Simulation summary

According to hybrid DFT (HSE06), CdZn3S4 in P-43m has an electronic permittivity of 5.17, a refractive index of 2.27, a birefringence of 0.000, a reflectance below the gap of 0.151 and an electronic polarisability of 23.2 Å³ per formula unit.